DFT results

Calculations on LuZnPO [R-3m, no. 166] (-2.4% [1-100] uniaxial strain, lateral dimensions fixed) with DFT (PBEsol) yield a calculated smallest direct gap of 0.847 eV.